First-principles data

DFT-LDA run on CoAlSi (space group F-43m, #216), Cu-on-Co substitution, substitution level 1/8 finished: density of electronic states g(E) within roughly 0.4 eV on either side of the Fermi level = 0.564 states/eV per atom
GAM run on In3GaPSb3 (space group Cm, #8), (010) surface, film thickness 11.1 Å finished: electron affinity χ = 3.87 eV
HSE06 hybrid DFT run on Au3Ag (space group P63/mmc, #194), (0001) surface, film thickness 4.8 Å (remark: doubtful) finished: workfunction = 5.19 eV
r2SCAN+rVV10 run on TiCoAgAl (space group P4mm), neutral Co vacancy, 32-atom cell, from the pure elements (remark: doubtful: it includes the strain energy of another functional's geometry) finished: E_f = 0.54 eV
r2SCAN meta-GGA run on Cu2InO4 (space group I41/a, #88), neutral Cu antisite on the In site, 28-atom supercell finished: average outward displacement of the defect's nearest neighbors = -0.006 Å, maximum atomic displacement in the host lattice = 0.197 Å
HSE06 hybrid DFT run on CaMg2P2O8 (space group P-3, #147), (10-11) surface, film thickness 7.7 Å finished: calculated min. direct gap = 6.129 eV
r2SCAN+SOC run on Sc3GeTe2 (space group C2/c, #15), (010) surface, film thickness 18.1 Å finished: density of electronic states g(E) within roughly 0.2 eV on either side of the Fermi level = 0.453 states/eV per atom
PET-OMat-S (machine-learned potential) run on Fe7Co2 (space group P-3m1, #164), (10-10) surface, film thickness 3.4 Å finished: γ_surf = 2.59 J/m^2
optB88-vdW run on ScZrRuIn (space group P4mm, #99), Hf-on-Sc substitution, substitution level 1/8 (remark: doubtful: it includes the strain energy of another functional's geometry) finished: substitution energy E_sub = 0.51 eV
SCAN+rVV10 run on CaMg4Pd2 (space group P42/mnm, #136), (001) surface, film thickness 6.6 Å finished: workfunction = 3.76 eV
PET-OMat-S (machine-learned potential) run on SrMgAl4 (space group P6/mmm, #191) finished: VRH shear modulus G = 19.84 GPa, modulus of elasticity (Hill average) = 51.51 GPa, single-crystal elastic constant C11 = 81.02 GPa, single-crystal elastic constant C12 = 38.43 GPa, single-crystal elastic constant C13 = 22.06 GPa, single-crystal elastic constant C33 = 62.95 GPa
r2SCAN meta-GGA run on TaCrAlC, (10-10) film, about 8 Å thick (on the ordered crystal's own axes) (remark: doubtful) finished: workfunction = 4.29 eV
vdW-DF-C09 run on W4Mo4Cr (space group Fmmm, #69), (010) surface, film thickness 18.7 Å (remark: doubtful: it includes the strain energy of another functional's geometry) finished: γ_surf = 3.89 J/m^2
GW (G0W0 from r2SCAN) run on delafossite CuInO2 (space group R-3m, #166) finished: calculated largest gap near E_F = 1.610 eV, calculated highest occupied to lowest unoccupied eigenvalue gap = 1.610 eV
HSE06 hybrid DFT run on beta1-Cu3Al (space group Fm-3m), Si substituting for Cu (next to 4 Al and 4 Cu), 1 in 24 finished: substitution energy E_sub = 0.72 eV
r2SCAN meta-GGA run on Ca2Cu3Ge (space group P63/mmc), neutral Ca vacancy, 36-atom cell, from the pure elements finished: E_f = 1.03 eV
r2SCAN meta-GGA run on Ba2TaAs3 (space group Cmcm), neutral Cu interstitial, 24-atom cell finished: density of electronic states g(E) within roughly 0.4 eV on either side of the Fermi level = 0.243 states/eV per atom
r2SCAN+rVV10 run on Pt7Cu5 (space group Pmm2, #25), Co-on-Pt substitution (site 5 of 5), 4.76% Co doping (remark: doubtful) finished: net spin magnetic moment per cell = 2.981 μ_B
r2SCAN+rVV10+SOC run on Mo2Ir3Rh3 (space group P-6m2) finished: density of electronic states g(E) within roughly 0.4 eV on either side of the Fermi level = 0.716 states/eV per atom
r2SCAN meta-GGA run on Zn3STe2 (space group C222), Ag substituting for Zn (next to 4 Te), 1 in 12 finished: substitution energy E_sub = 1.22 eV
r2SCAN+rVV10 run on Pb6S4SeTe (space group Cm, #8), neutral vacancy on the Pb sublattice (next to 3 S and 2 Te), 36-atom supercell, referenced to the pure elements finished: E_f = 2.32 eV
MGGAC run on CaTi2O4 (space group Cmcm, #63), Ba-on-Ca substitution, 16.7% Ba doping finished: density of electronic states g(E) within roughly 0.4 eV on either side of the Fermi level = 0.390 states/eV per atom
PET-OMat-S (machine-learned potential) run on Hf4MoWSi4 (space group P4/m, #83) finished: VRH shear modulus G = 117.1 GPa, modulus of elasticity (Hill average) = 286.6 GPa, frequency of the highest optical mode at Γ in the computed cell = 455.2 cm-1, E_mix (ref. Hf2WSi2 and Hf2MoSi2, both P4/mbm) = -0.481 meV atom⁻¹, Poisson's ratio (Voigt–Reuss–Hill average) = 0.223, longitudinal wave velocity of the polycrystalline aggregate = 5.471 km/s
HSE06 hybrid DFT run on NbCo4Pt (space group F-43m, #216), neutral Pt antisite on the Co site, 24-atom supercell, referenced to the pure elements (remark: doubtful: it includes the strain energy of another functional's geometry) finished: E_f = -1.06 eV
r2SCAN meta-GGA run on Mg3V2O8 (space group Cmce, #64), Co-on-Mg substitution (site 1 of 2), substitution level 1/6 finished: substitution energy E_sub = 3.79 eV
HISS run on Y3Ag2Si4 (space group C2/m, #12), neutral native Si interstitial, 27-atom supercell finished: density of electronic states g(E) within roughly 0.4 eV on either side of the Fermi level = 0.240 states/eV per atom
DFT (PBEsol) run on full-Heusler MnCo2Si, Sb-on-Si substitution, substitution level 1/8 finished: substitution energy E_sub = 2.02 eV
OFR2 run on Zr5TaGe4 (space group P4/m, #83) finished: density of electronic states g(E) within roughly 0.4 eV on either side of the Fermi level = 0.632 states/eV per atom
DFT (PBEsol) run on ZnSnBi2 (space group I-42d, #122), (110) surface, film thickness 9.1 Å finished: workfunction = 4.27 eV
r2SCAN meta-GGA run on Cd2OSe (space group Cmc21), (100) surface, 9.3 Å film finished: γ_surf = 0.56 J/m^2
SevenNet-l3i5 (machine-learned potential) run on CuAlSTe (space group Cc, #9), (010) surface, film thickness 15.9 Å finished: γ_surf = 0.29 J/m^2
HISS run on Nb5S2 (space group P-1, #2), neutral vacancy on the S sublattice, 28-atom supercell finished: density of electronic states g(E) within roughly 0.4 eV on either side of the Fermi level = 0.478 states/eV per atom